Calculated properties

Within PBEsol, CaFe3ZnAl (P2/m) is found to have a lowest ω_opt(Γ) (< 0 if imaginary) of 137.0 cm-1.
Within MACE-MPA-0 (machine-learned potential), hexagonal magnesium tantalum carbide (MgTa₂C) (P6₃/mmc, #194) is found to have a lowest ω_opt(Γ) (< 0 if imaginary) of 31.93 cm-1.